Simulation summary

Calculations on a Ga atom (bonded to 5 O; 3.71 Å from the defect) at an O vacancy holding one H (charge -1; as H on metal; the missing O was bonded to 3 In and 1 Zn; nearest metals Zn at 1.6 Å, In at 2.0 Å, In at 2.3 Å, In at 2.5 Å and Ga at 3.6 Å) in amorphous form of InGaZnO4 with HSE06 on r2SCAN geometries (remark: such values missed their lab check; a learned potential made the glass; metals trap two of the electrons, and in HSE06 such forms are almost never as stable as charge +1) yield a ⁷¹Ga quadrupole coupling constant (C_Q) of -12.3 MHz.
With B2GP-PLYP-D3(BJ)//ωB97X-D3(BJ), we obtain for the gas-phase dissociative ionization e⁻ + BHMe → BMe + H⁺ + 2 e⁻ (remark: not checked against measurements) a thermochemical threshold at 0 K of 16.78 eV.
With DFT-r2SCAN, we obtain for the Σ51 (551)[1-10] symmetric tilt grain boundary in rock-salt ZrN (remark: not checked against measurements) a grain boundary formation energy of 1.969 J/m^2 and a ΔV/A of 0.42 Å.
With ωB97X-D3(BJ), we obtain for the gas-phase protolysis Ir(EtCp)(cod) + HCOOH → Ir(HCOO)(cod) + EtCpH (EtCpH: 1-ethylcyclopentadiene, cod: 1,5-cyclooctadiene) an entropy of reaction at 298 K and 1 bar of 20.4 J/(mol K) and a ΔZPVE from reactants to products of -2.9 kJ mol⁻¹.
Calculations on the wet-etch step in which HF in water breaks the Si-O bond of the SiO2 cluster model Si(OSiH3)(OH)2-OSiH3 (6 further explicit waters, etchant at 1 mol/L, associative path) with ωB97M-V/C-PCM//B3LYP-D4 (remark: this method missed its lab check) yield a free energy of the pre-reaction complex with respect to the isolated reactants at 25 °C of 31.0 kJ mol⁻¹, a Gibbs free energy change at 25 °C from the separated reactants to transition state 1 (Si-F bond-forming step) of 68.1 kJ mol⁻¹, a relative Gibbs energy of intermediate 1 (adduct, 25 °C, separated reactants = 0) of 50.7 kJ mol⁻¹, a G(TS2, 2 H transfers) − G(separated reactants) at 25 °C of 50.5 kJ mol⁻¹, a G_rel of intermediate 2 (adduct, 25 °C, reference: reactants at infinite separation) of 42.2 kJ mol⁻¹ and a Gibbs energy ΔG of the post-reactive complex relative to the reactants at infinite separation (25 °C) of 21.0 kJ mol⁻¹.
With r2SCAN+rVV10, we obtain for one Cl2 molecule in phosphosilicate glass (PSG) with P:Si = 1:8 (Si32P4O74 model) (at one cell's bottleneck, in a ring of 9 Si, 1 P and 10 O atoms, centred 1.9 Å from the nearest atom of the undisturbed glass, closest contact Cl to O 2.76 Å) (remark: not checked against measurements; the glass is a bond-switching model) a permeation barrier (highest point on the lowest-barrier path through the glass, relative to the free gas) of 1.45 eV, a percolation barrier for diffusion through the glass, measured from the deepest site of 1.54 eV and a zero-point energy (ZPE) correction to the energy barrier for permeation of 0.05 eV.
Calculations on an O atom (bonded to 3 In and 1 Zn; 3.87 Å from the defect) at an O vacancy holding two H (charge +2; as one H on metal and a hydroxyl; the missing O was bonded to 3 In and 1 Ga; nearest metals In at 2.2 Å, In at 2.2 Å, In at 2.3 Å, Ga at 2.4 Å and In at 3.1 Å) in amorphous phase of In-Ga-Zn-O with 4:1:1 cation stoichiometry with LAK on r2SCAN geometries (remark: such values missed their lab check; a learned potential made the glass) yield an electric quadrupole coupling constant C_Q of the O-17 nucleus of 1.41 MHz.
Calculations on Cl segregated at the Σ5 (310)[001] symmetric tilt grain boundary in fcc Ir (substituting for Ir 0.2 Å from the boundary plane, one solute atom per 0.94 nm²) with DFT-r2SCAN (remark: this method missed its lab check) yield an E_seg vs. substitutional solute in bulk Ir (E_seg < 0: segregation favored) of -2.01 eV.
Calculations on the reaction O-H* + MoCl5 → O-MoCl4* + HCl on amorphous HfO2 film surface with an areal OH density of 6.7/nm² (1.19 nm² cell, gas at 10 Pa) with transition-state theory on r2SCAN+rVV10 (remark: this method missed its lab check on sticking probabilities; includes a rearrangement of the surface; one patch of a glass that a learned potential made; the saddle may be that of another motion; with estimated vibrations) yield an activation energy of the reaction from the adsorbed state, from the local Arrhenius slope at 250 °C of 0.93 eV, a log10 of the first-order pre-exponential factor for reaction of the adsorbed species in s⁻¹ at 250 °C of 12.0 and a log10(k/s⁻¹) from the adsorbed state at 250 °C of 3.0.
With DFT-r2SCAN, we obtain for a germanium atom occupying a lanthanum lattice site in cubic lanthanum oxide (on the 8a site with 6 O neighbours at a mean 2.45 Å) a shortest Ge–O bond length, q = +1 of 1.80 Å, a displacement of Ge from the lattice site in charge state +1 of 0.63 Å, a shortest Ge–O bond length, q = -1 of 1.98 Å and a displacement of Ge from the lattice site in charge state -1 of 0.51 Å.
Calculations on the reaction ethanedithiol → C2H5S2* + H* (by S-H scission, with the H going to the surface's N; ethanedithiol = 1,2-ethanedithiol) on clean (100) surface of TiN (1.16 nm² cell) with r2SCAN+rVV10 yield a partial charge of the reacting Ti atom at the transition state from Bader analysis of 1.84 e, a partial charge of the reacting N atom at the transition state from Bader analysis of -1.75 e, a partial charge of the reacting S atom at the transition state from Bader analysis of -0.39 e and a partial charge of the reacting H atom at the transition state from Bader analysis of 0.26 e.
Calculations on solid Ti(C4H9Se)2(C5H5)2 (C4H9Se has SMILES CC(C)(C)[Se-]) (molecular crystal, space group C2/c, 2 formula units per primitive cell, an ordered model of a disordered crystal) with rev-vdW-DF2 (remark: this method missed its lab check on differences between like compounds) yield a ZPE(gas) − ZPE(crystal) of 1.2 kJ mol⁻¹.
With harmonic transition-state theory on r2SCAN+rVV10//rev-vdW-DF2, we obtain for the reaction Rh(EtCp)(chd)* + O* → Rh(cyclo[C(CHCH3)CHCHCHCH])(chd)* + OH* on Rh(211) (chd: 1,3-cyclohexadiene) (remark: the same calculation in rev-vdW-DF2 missed its lab check on barriers; the slab's lower magnetic state isn't used) a log10 of the forward rate constant in site⁻¹ s⁻¹ at 200 °C and unit coverages of -15.2, a log10 of the forward rate constant in site⁻¹ s⁻¹ at 300 °C and unit coverages of -10.1, a log10 of the forward rate constant in site⁻¹ s⁻¹ at 400 °C and unit coverages of -6.6 and a lg(k_rev/s⁻¹) at 300 °C, site-normalised, unit coverages of -23.7.
Calculations on cation-codoped polar orthorhombic HfO2 containing La (6.25% of cation sites) and Ta (6.25% of cation sites) ((001) film at -2% biaxial strain, one quasi-random Hf28La2Ta2O64 cell, single domain, axis 1 the long one and 3 along the polarization as counted from fluorite) with DFT-r2SCAN (remark: not checked against measurements) yield a piezoelectric modulus e33 of -0.79 C m⁻², a piezoelectric modulus e31 of -1.17 C m⁻², a piezoelectric modulus e32 of -1.32 C m⁻², a piezoelectric modulus e15 of -0.06 C m⁻² and a piezoelectric modulus e24 of 0.85 C m⁻².
With LAK ΔSCF on r2SCAN geometries, we obtain for a Ga atom (neighbours O at 1.85, 1.91, 1.94 and 1.96 Å; H at 1.69 Å; nearest metal Ga at 2.85 Å; 1.69 Å from the defect) at interstitial H (charge -1; as H on metal; nearest metals Ga at 1.7 Å, In at 1.9 Å, In at 3.0 Å, Ga at 3.0 Å and In at 3.2 Å) in amorphous phase of In-Ga-Zn-O with 2:1:2 cation stoichiometry (remark: not checked against measurements; a learned potential made the glass; usually not the lowest form at this charge; without the cell's charged background, about 0.2 eV higher per unit of positive charge) a Ga 2p chemical shift in binding energy, referenced to the average of all Ga sites in the defect-free film of -0.34 eV.
With ωB97M-V/SMD//B3LYP-D4, we obtain for the aqueous cleavage of the B-O bond of [BF3-OH]⁻ by HF with H3O⁺ (3 further explicit waters, etchant at 1 mol/L, its parts already together, direct path with no adduct) (remark: this method missed its lab check) a ΔG‡ component at 25 °C from the electronic energy in vacuum of -433.6 kJ mol⁻¹, a contribution of implicit solvation to the free energy of activation at 25 °C of 467.0 kJ mol⁻¹, a zero-point energy contribution to the Gibbs free energy of activation at 25 °C of 1.6 kJ mol⁻¹, a thermal enthalpy contribution to the Gibbs free energy of activation at 25 °C of 9.5 kJ mol⁻¹ and a −TΔS‡ at 25 °C of 30.7 kJ mol⁻¹.